Calculated properties

HfZr3O8 in C222, on the lattice of HfTi3O8 | LAK | electron effective mass m* 0.53 mₑ
K2ZrPoO6 in Fm-3m | SCAN+rVV10 | electron effective mass m* 0.33 mₑ
cubic thallium hexachlorostannate in Fm-3m, #225 | MS2 | electron effective mass m* 0.49 mₑ
trigonal Ag<sub>2</sub>LiRbTe<sub>2</sub> in P-3m1, #164 | r2SCAN | electron effective mass m* 0.14 mₑ